Computed values

| compound | theory | remark | result |
|---|---|---|---|
| CaCd$_{2}$As$_{2}$ (10$\bar{1}$1) on InP (100) | r2SCAN+rVV10 | - | work of separation 0.779 J/m²; shortest distance across 2.56 Å; interface dipole -0.567 eV |
| MnO (100) on CuFeO$_{2}$ (01$\bar{1}$2) | r2SCAN+rVV10 | - | work of separation 1.41 J/m²; shortest distance across 1.99 Å; interface dipole -1.29 eV |
| Pm-3m TiRu(111) on P63/mmc Pt2Si3(0001) | r2SCAN+rVV10 | - | work of separation 4.58 J/m²; shortest distance across 2.31 Å; contact potential -0.124 eV |
| Pm-3m SmRh(110) on Fm-3m Cu(100), fit 3 | r2SCAN+rVV10 | - | work of separation 2.86 J/m²; shortest distance across 2.59 Å; contact potential -1.06 eV |
| Ti$_{9}$Se$_{2}$ (010) on TiN (100) | r2SCAN+rVV10 | - | work of separation 1.97 J/m²; shortest distance across 2.10 Å; contact potential 1.14 eV |
| BeSe (111)A on hexagonal Si$_{3}$N$_{4}$ (0001) | r2SCAN+rVV10 | - | work of separation 2.40 J/m²; shortest distance across 1.61 Å; interface dipole -1.22 eV |
| MoSi$_{2}$ (001) on rhombohedral MoS$_{2}$ (0001) | r2SCAN+rVV10 | this method failed a lab check: work of separation | work of separation 0.551 J/m² |
| Rh (110) on cubic ZnS (110) | r2SCAN+rVV10 | this method failed a lab check: work of separation | work of separation 2.38 J/m² |
| Ca$_{3}$Ti$_{2}$O$_{7}$ (100) on BiGaO$_{3}$ (001) | r2SCAN+rVV10 | - | work of separation 1.27 J/m²; shortest distance across 1.94 Å; interface dipole -3.22 eV |
| YCu$_{5}$ (10$\bar{1}$0) on Ir (100) | r2SCAN+rVV10 | - | work of separation 4.88 J/m²; shortest distance across 2.43 Å; contact potential -2.26 eV |
| Fm-3m TaC(100) on Pmmn Ag3Sn(001) | r2SCAN+rVV10 | - | work of separation 1.40 J/m²; shortest distance across 2.44 Å; contact potential -0.788 eV |
| KCl (110) on Mg$_{2}$PN$_{3}$ (100) | r2SCAN+rVV10 | - | work of separation 0.535 J/m²; shortest distance across 2.54 Å; interface dipole -0.713 eV |
| NaBr (100) on ZnSnSb$_{2}$ (100) | r2SCAN+rVV10 | - | work of separation 0.115 J/m²; shortest distance across 3.37 Å; interface dipole 0.0288 eV |
| I4/mcm Mo5Si3(110) on Fm-3m GeTe(110) | r2SCAN+rVV10 | this method failed a lab check: work of separation | work of separation 2.40 J/m² |
| fcc Co (111) on NiB (010) | r2SCAN+rVV10 | - | work of separation 3.48 J/m²; shortest distance across 1.99 Å; contact potential 0.0795 eV |
| InAs (110) on CuInO$_{2}$ (01$\bar{1}$2) | r2SCAN+rVV10 | - | work of separation 1.09 J/m²; shortest distance across 2.26 Å; interface dipole 0.247 eV |
| Pnma CaTiO3(010) on Fm-3m LiBr(100) | r2SCAN+rVV10 | - | work of separation 1.05 J/m²; shortest distance across 1.96 Å; interface dipole -2.67 eV |
| Sr$_{2}$Nb$_{2}$O$_{7}$ (010) on InP (100) | r2SCAN+rVV10 | - | work of separation 0.643 J/m²; shortest distance across 2.24 Å; interface dipole -0.643 eV |
| NdGaO$_{3}$ (110) on ZnO (10$\bar{1}$0) | r2SCAN+rVV10 | - | work of separation 1.65 J/m²; shortest distance across 1.96 Å; interface dipole -0.663 eV |
| R-3m Sr3P2O8(0001) on P63mc GaN(10-10) | r2SCAN+rVV10 | - | work of separation 0.829 J/m²; shortest distance across 2.09 Å; interface dipole -2.82 eV |
| P63mc CdS(10-10) on Immm CsO(011) | r2SCAN+rVV10 | - | work of separation 0.284 J/m²; shortest distance across 3.42 Å; interface dipole 2.50 eV |
| CsCuO (110) on MoSe$_{2}$ (0001) | r2SCAN+rVV10 | - | work of separation 0.279 J/m²; shortest distance across 3.67 Å; interface dipole -2.28 eV |
| PtSn (10$\bar{1}$0) on 4H SiC (11$\bar{2}$0) | r2SCAN+rVV10 | this method failed a lab check: work of separation | work of separation 1.91 J/m² |
| F-43m ZnS(110) on I4/mmm Rb2HgO2(001), fit 2 | r2SCAN+rVV10 | - | work of separation 0.170 J/m²; shortest distance across 3.35 Å; interface dipole 0.451 eV |